Calculations on a Ta interstitial (Ta$_{\mathrm{i}}$) in m-hafnium oxide (charge 0, spin 1/2, about C1 symmetry, nucleus: Hf with 7 O at 2.04 to 2.26 Å, 3.78 Å from the atom with the most spin) with PBEsol on HSE06 geometries (remark: hardly checked against measurements for such a metal; the orbital term is left out, and may be large; the isotropic part lacks core polarization) yield a ¹⁷⁷Hf isotropic hyperfine parameter a$_{iso}$ of 9.51 MHz and a ¹⁷⁷Hf dipolar HFC A$_{dip}$ (A∥ = A$_{iso}$ + 2A_dip) of 0.38 MHz.